Computed values

elementary step SiI2* → SiI* + I* on the Si termination of C54-TiSi2(111) at 17.6 nm⁻² Si precoverage, 1.36 nm² cell / r2SCAN+rVV10//rev-vdW-DF2 (remark: the same calculation in rev-vdW-DF2 missed its lab check on clean surfaces' barriers; the surface itself rearranges; the layer rearranges into a lower form than its reference; the layer has a lower arrangement that the search missed; the search may have missed a lower arrangement of the layer) / activation barrier from the adsorbed reactant: 0.58 eV / reverse activation barrier from the separately adsorbed products: 1.02 eV
reaction Mo(CH2CHCH2)Cp(CO)2* → Mo(cyclo[CCHCHCHCH])(CH2CHCH2)(CO)2* + H* on Mo(110) precovered with 2.9 CH2CHCH2 per nm², 1.75 nm² cell / rev-vdW-DF2 (remark: this method missed its lab check on clean surfaces' barriers; the layer rearranges into a higher form than its reference, and a lower one may exist; an adsorbed state may be short-lived; the search may have missed a lower arrangement of the layer) / activation barrier from the adsorbed reactant: 1.03 eV